Calculated properties

Zr2AlN [R-3m], neutral Al-on-Zr antisite, 52-atom cell by r2SCAN+SOC → density of states within about 0.4 eV of the Fermi level 0.372 states/eV per atom
In3Ir [P42/mnm, no. 136], point defect Ag(In) (8-fold site), 1 in 24 by r2SCAN+SOC → density of states within about 0.4 eV of the Fermi level 0.320 states/eV per atom
W7Nb [P4/mmm, no. 123], point defect Mo(W) (site 4 of 4), 1 in 28 by DFT (PBEsol) → density of states within about 0.4 eV of the Fermi level 0.420 states/eV per atom
Zn4Pt2Rh [I4/mmm, no. 139], neutral point defect N(i), 28-atom cell by r2SCAN-L → density of states within about 0.4 eV of the Fermi level 0.304 states/eV per atom
BiIn [I4/m, no. 87], neutral point defect H(i), 24-atom cell by DFT-LDA → density of states within about 0.4 eV of the Fermi level 0.460 states/eV per atom
Al8Cr4Lu [I4/mmm, no. 139], neutral point defect Cr(Al) (14-fold site), 26-atom cell by DFT (PBEsol) → density of states within about 0.4 eV of the Fermi level 0.769 states/eV per atom
GaPt4Ca2Si3 [C222, no. 21], point defect As(Si) (5-fold site), 1 in 9 by DFT (PBEsol) → density of states within about 0.4 eV of the Fermi level 0.414 states/eV per atom
ZrLaTe3 [C2/m, no. 12] by r2SCAN+SOC → density of states within about 0.4 eV of the Fermi level 0.527 states/eV per atom